Simulation summary

compound	method	shortest Co(adsorbate)–Co(surface) bond length [angstrom]
atomic Co adsorbed on Co(0001)	rev-vdW-DF2	2.24